First-principles data

## ScHf3N (No. 221)
r2SCAN meta-GGA results
atomic volume: 18.4 A^3/atom